Within HSE06 (partly with r²SCAN force constants) + T-matrix and Boltzmann transport, Au_Ga in ZB AsGa (q = -2, n_def = 1 × 10²⁰ cm⁻³, no scattering by free carriers) (remark: the same calculation in r2SCAN missed its lab check on dopants that give free carriers; from a small supercell, whose images affect the defect strongly) is found to have a LTC at 300 K with the defect modelled solely by its mass difference ΔM of 27.3 W/(m K).
Within rev-vdW-DF2//r²SCAN+rVV10, the reaction N-SiH2(NEt2)* + N → N-SiH(NEt2)* + NH (hydrogen abstraction by a radical; following N-H* + SiH2(NEt2)2 → N-SiH2(NEt2)* + HNEt2; the grafted Si is bonded to one NH of the surface) on (0001) surface of β-Si3N4 covered with NH2 (6.0 nm⁻²) and NH (6.0 nm⁻²) (1.50 nm² supercell) (remark: not checked against measurements) is found to have a reaction energy from separated reactants to separated products of 0.18 eV, a ΔE_rxn from separated reactants to products still adsorbed on the surface of -0.20 eV and a volatile by-product desorption energy of 0.38 eV.